Computed values

Calculations on the (11-20) surface of CsLiTlBi [R3m] (9.8 Å film) with DFT (PBEsol) yield an electron affinity of 2.77 eV.
Calculations on the (1 0 0) Fe₈Pt surface [I4/mmm] (film thickness 12.8 Å) with HSE06 hybrid DFT yield a magnetic moment of 2.68 μB per atom.
With HISS+SOC, we obtain for the (010) surface of Pb4SnS4Se [Imm2] (5.9 Å film) (remark: doubtful: it includes the strain energy of another functional's geometry) a surface energy of 0.02 J/m².
Calculations on KAgO₂ [Cmcm] with DFT (PBEsol) yield a calculated band gap of 1.05 eV.
Calculations on the (0 1 0) FeCr₂S₄ surface [C2/m] (film thickness 6.2 Å) with DFT (PBEsol) (remark: doubtful) yield a mean distance to the nearest neighbour of 2.157 Å, a distance between the film's outermost nuclei of 5.507 Å and a shortest distance between two atoms of 2.100 Å.
Calculations on the (0 0 1) TaNbGe surface [Pnma] (film thickness 4.2 Å) with rev-vdW-DF2 (remark: doubtful: it includes the strain energy of another functional's geometry) yield a surface energy of 2.29 J/m².
Calculations on 1T-VS₂ with r2SCAN+rVV10 yield a density of states within about 0.4 eV of the Fermi level of 0.531 states/eV per atom, a spin polarisation near the Fermi level of 71.02 % and a largest spin moment on one atom of 1.102 μB.
With DFT (PBEsol), we obtain for the (1 1 0) NbVCo₂ surface [P4/mmm] (film thickness 3.9 Å) (remark: doubtful) a magnetic moment of 0.00 μB per atom.
With PET-OMat-S (machine-learned potential), we obtain for Cr16CoNi [C2/m] a shear modulus (Hill average) of 74.91 GPa, a Young's modulus (Hill average) of 200.4 GPa, a highest zone-centre vibration of the computed cell of 320.4 cm⁻¹, an energy of mixing from Cr8Co and Cr8Ni in the I4/mmm structure of 0.786 meV/atom, a Poisson's ratio (Hill average) of 0.338 and a longitudinal speed of sound in a polycrystal of 6.338 km/s.
With DFT (PBEsol), we obtain for the (10-10) NbMnAs surface [P-62m] (film thickness 11.1 Å) (remark: not the ground state; doubtful) a magnetic moment of 0.39 μB per atom.
With rev-vdW-DF2, we obtain for the (1 1 0) TaWCr₂ surface [Fm-3m] (film thickness 8.6 Å) a density of states within about 0.2 eV of the Fermi level of 1.007 states/eV per atom.
Calculations on a neutral Vac_Ge center (site 4 of 6) in Ge₁₁Si [C2] (48-site supercell, μ_Si at the Si-rich limit) with DFT (PBEsol) (remark: doubtful) yield a formation energy of 2.08 eV.
Calculations on Cd₄Zn₃S₄Se₃ [R3m] with r2SCAN meta-GGA yield a lattice constant a of 4.079 Å and a lattice constant c of 70.57 Å.
Calculations on a neutral Ag_Ni center in NiAgAl₃ [P3m1] (45-atom supercell, referenced to the pure elements) with DFT (PBEsol) yield a formation energy of 1.69 eV.
With HISS, we obtain for a neutral Pd_Y center (site 1 of 2) in Y₃RhPd₂InSn₂ [Cm] (simulation box of 27 atoms) a density of states within about 0.4 eV of the Fermi level of 0.413 states/eV per atom.
Calculations on KRhSe₂ [P-3m1] with PET-MAD-S 1.6 (machine-learned potential) yield a volume of 23.0 Å³ per atom.